First-principles data

Within r²SCAN, monoclinic ordered AlAs0.875Sb0.125 (Pm, No. 6) (uniaxial strain ε = -1.2% along [010]) is found to have a hole effective mass (harmonic mean over directions) of 0.329 m0, a strain energy of 1.266 meV atom⁻¹ and a uniaxial stress (+ tensile, − compressive) of -1.420 GPa. rhombohedral cadmium hafnate (R32, No. 155) was studied in GGA-PBE, where its calculated bandgap energy equals 2.28 eV. Within GGA-PBE, tetragonal Ba2HgZnO4 (P4/mmm, No. 123) (+2% (001) biaxial strain) is found to have a unit-cell edge length a of 4.130 Å, a unit-cell edge length c of 9.318 Å, a D_calc of 6.317 g/cm³, an average distance from each atom to its closest neighbor of 2.212 Å, a smallest first-neighbour distance of mercury of 2.010 Å and a longest Hg bond length in the first coordination shell of 2.010 Å. Within r²SCAN, rhombohedral CaLa2VO6 (R-3, No. 148) is found to have a largest local magnetic moment (spin contribution) of 0.950 Bohr magnetons.